First-principles data

## MnFeNi6 (space group P4/mmm), +2.4% shear strain between [110] and [001]
PBEsol results
average distance from each atom to its closest neighbor: 2.445 Å
smallest first-neighbour distance of nickel: 2.430 Å
longest Ni–X distance (X = first-shell neighbor): 2.526 Å